Calculated properties

At the HSE06 level, rhombohedral Mo2CrMn3 (space group R-3m) shows a mean density of states in a window of roughly ±0.4 eV centred on EF of 0.814 states/eV per atom. At the HSE06 level, Mn substituting for Nb in NbS (space group P3m1) (1 in 18) (remark: doubtful: the cell isn't fully relaxed) shows a mean density of states in a window of roughly ±0.4 eV centred on EF of 0.463 states/eV per atom, a spin polarization near EF of -3.73 %, a total magnetic moment per cell of 3.178 μ_B and a max. atomic spin moment ms of 4.195 μ_B. At the LDA level, rhombohedral YZrHCl (space group R3m) shows a mean density of states in a window of roughly ±0.4 eV centred on EF of 0.905 states/eV per atom. At the HSE06 level, monoclinic ordered Ta1.5Nb1.5S4 (space group Pm) shows a mean density of states in a window of roughly ±0.4 eV centred on EF of 0.301 states/eV per atom.